Computed values

Task: estimate the r2SCAN meta-GGA result for ScB2YN4 [Pmm2].
Answer: hole effective mass (harmonic mean over directions) 1.284 mₑ

Task: estimate the GGA-PBEsol result for scandium zinc tin nitride (Sc2ZnSnN4) [Pm, No. 6] (remark: doubtful).
Answer: hole effective mass (harmonic mean over directions) 1.617 mₑ

Task: estimate the r2SCAN meta-GGA result for Rb2CaSnTe4 [I-42m] (remark: doubtful).
Answer: hole effective mass (harmonic mean over directions) 1.217 mₑ

Task: estimate the TASK result for CsRbNaAs [P63mc] (at 2 GPa) (remark: doubtful).
Answer: hole effective mass (harmonic mean over directions) 1.912 mₑ